Calculated properties

- Mg2CdHf3N6 [P31m]: LDA (VWN) (remark: doubtful: it includes the strain energy of another functional's geometry) energy of mixing from MgHfN2 and CdHfN2 in the P3m1 structure -5.144 meV/atom